ruthenium metal (Ru) (No. 194), ordered alloy with Ni substituting for 1 of 16 Ru atoms, neutral Ru15Ni cell of symmetry P-6m2 by RPBE -> average lattice parameter a referred to the host unit cell 2.726 Å, average lattice constant ⟨c⟩ in terms of the host cell 4.296 Å
initially bare tetragonal SrTiO3(001), TiO2-ended, after replacing 0.8 O per nm² by 2 Cl each, 1.21 nm² cell by r²SCAN+rVV10 -> average Bader charge on added Cl atoms coordinated to 2 Ti -0.71 e, average Cl-Ti distance for added Cl with 2 bonded Ti neighbors 2.519 Å
amorphous InGaO_x (In/Ga = 1/5), O atom (neighbours Ga at 1.88 Å (which has 5 O), Ga at 1.91 Å (5 O), In at 2.14 Å (4 O)), defect-free, quenched sample 7, 1 eV broadening, energy scale calibrated to ZnO's measured peak by r²SCAN with half a core hole (remark: not checked against measurements; a learned potential made the glass) -> absolute height of the 1st of 3 peaks in the oxygen K-edge absorption spectrum 1.38 Mb, σ_peak (O K-edge, 2nd of 3 peaks) 0.61 Mb, maximum cross-section of the 3rd of 3 peaks in the O K-edge absorption spectrum 0.51 Mb
fluorinated anatase TiO2(101), with 5.2 terminal F and 5.2 bridging F per nm², after adsorbing 3.4 HF per nm², removal of one surface atom as TiF4(g), 1.16 nm² cell by rev-vdW-DF2//r²SCAN+rVV10 (remark: not checked against measurements; a rebuilt layer, which a real surface needn't reach; an upper bound) -> lowest removal energy found among the sites, with any ligands supplied by the surface 2.39 eV